Computed values

Within DFT (r2SCAN), monoclinic SrY2Ni4Ga2 (C2/m) is found to have an unscreened Drude plasma energy of 3.29 eV, a lowest bare plasma energy over all polarisations of 2.34 eV, an energy of the lowest plasmon mode of 12.82 eV, a negative of the ratio of the real to the imaginary part of the permittivity at 633 nm of 0.17, a fraction of incident sunlight absorbed by an opaque specimen of 40 % and a visible light transmittance of a 10 nm film of 31 %.